{"formula": "Y₆Ni₂Rh", "sg": "Immm", "case": "double counting: fixed, bands: r2scan, kelvin: 600", "xc": "r2SCAN+DMFT at 600 K with a fixed double counting", "magnetic-ion share of the DMFT DOS at the gap edge where that share is smaller (0 if gapless or if a wide band sets the gap) [%]": 0.00}
{"formula": "Ti₃Ta₂C₄", "sg": "P3̄m1", "xc": "DFT (r2SCAN)", "bulk modulus B0 [GPa]": 260}
{"formula": "CaInP", "sg": "P4/nmm", "xc": "r2SCAN+rVV10", "bulk modulus B0 [GPa]": 47}
{"formula": "Ca₃Co₂O₇", "sg": "Cmc2₁", "xc": "DFT (r2SCAN)", "elastic shear modulus [GPa]": 70, "elastic modulus (E) [GPa]": 184}
{"formula": "Na₂Te₂", "sg": "P6₃/mmc", "xc": "hybrid DFT (HSE06)", "cell volume per atom [A^3/atom]": 32.3}
{"formula": "MgHf", "sg": "P4/nmm", "xc": "optB86b-vdW", "formation energy from the elements [eV per atom]": 0.01}
{"formula": "ScIn", "sg": "P4/mmm", "xc": "DFT (r2SCAN)", "elastic shear modulus [GPa]": 39, "elastic modulus (E) [GPa]": 100}
{"formula": "Ge₂Te₃", "sg": "P3̄1m", "xc": "hybrid DFT (HSE06)", "calculated lowest direct bandgap [eV]": 1.41}
{"formula": "(011)-oriented Al₄SiC₄ surface", "sg": "Pnma", "xc": "DFT (r2SCAN)", "ionization energy [eV]": 4.26}
{"formula": "VNiAs", "sg": "Pnma", "xc": "DFT (PBEsol)", "theoretical density [g cm⁻³]": 8.12, "decomposition energy ΔEd (compound minus competing phases) [meV per atom]": -15, "density of states at the Fermi level [per eV per atom]": 0.52}
{"formula": "CaZrMn4Si4", "sg": "P4/mmm", "xc": "DFT (r2SCAN)", "largest local moment [μB]": 2.39, "saturation magnetization [T]": 0.00, "modulus of the electron spin polarization P(EF) [%]": 0.00, "energetic preference for ferromagnetism over the lowest-lying alternative ordering [meV per magnetic atom]": -20}
{"formula": "Mn₃FeGe₄", "sg": "R3", "xc": "DFT (r2SCAN)", "remark": "the magnetic order is undecided", "net magnetic moment μ [μB/atom]": 1.18}
{"formula": "KZnAs", "sg": "P6₃/mmc", "xc": "r2SCAN+rVV10", "net magnetic moment μ [μB/atom]": 0.00}
{"formula": "RbSr(CO₃)F", "sg": "P6̄m2", "xc": "hybrid DFT (HSE06)", "calculated band gap [eV]": 5.96}
{"formula": "ilmenite-type MnSnO₃", "xc": "DFT (r2SCAN)", "theoretical density [g cm⁻³]": 6.12, "decomposition energy ΔEd (compound minus competing phases) [meV per atom]": 33, "cohesive energy Ec [eV per atom]": 4.88}
{"formula": "KAsO2", "sg": "Cc", "case": "(010) surface", "xc": "DFT (r2SCAN)", "surface energy γ [J m-2]": 0.22}
{"formula": "Ta3W2", "sg": "I4/mmm", "xc": "DFT (r2SCAN)", "formation energy from the elements [eV per atom]": -0.09}
{"formula": "RbV₅Se₈", "sg": "C2/m", "case": "u: 3.9, j: 0.45, double counting: fixed, bands: pbesol, kelvin: 600", "xc": "PBEsol+DMFT at 600 K with U = 3.9 eV, J = 0.45 eV and a fixed double counting, paramagnetic", "Eg (DMFT, paramagnetic) [eV]": 0.0, "DMFT quasiparticle mass enhancement m*/mb": 2.56, "Sommerfeld coefficient γ per formula unit from DMFT [mJ/(mol K²)]": 120.1, "maximum persistent local magnetic moment along one axis in the paramagnetic state (DMFT) [μB]": 1.29, "largest unscreened (instantaneous) local moment along one axis within DMFT [μB]": 2.093}
{"formula": "cubic AlP", "xc": "r2SCAN+rVV10", "theoretical density [g cm⁻³]": 2.35, "decomposition energy ΔEd (compound minus competing phases) [meV per atom]": -561, "cohesive energy Ec [eV per atom]": 4.37, "measured": "density 2.42 g/cm³, cohesive energy 198 kcal/mol (zincblende)"}
{"formula": "K2CoO2", "sg": "P21/c", "xc": "DFT (r2SCAN)", "net magnetic moment μ [μB/atom]": 0.00}
{"formula": "LiBa₂Fe₂N₃", "sg": "C2/c", "xc": "DFT (r2SCAN)", "formation energy from the elements [eV per atom]": -0.65}
{"formula": "inverse Heusler Fe₂CoGe", "xc": "DFT (r2SCAN)", "bulk modulus B0 [GPa]": 179}
{"formula": "inverse Heusler Fe₂CoSi", "sg": "F4̄3m", "xc": "DFT (r2SCAN)", "cell volume per atom [A^3/atom]": 10.8}
{"formula": "KFeTi3O8", "sg": "Cm", "xc": "spin-polarised G₀W₀@HSE06", "HSE06+G0W0 offset of the lowest empty d level above the conduction band minimum [eV]": 0.00}